DFT results

IrMoRh2 [Amm2] by r²SCAN → interband ε2 (0.5 eV) 78, interband ε2 (0.75 eV) 63, interband ε2 (1 eV) 46, interband ε2 (1.25 eV) 43, interband ε2 (1.5 eV) 49, interband ε2 (2 eV) 52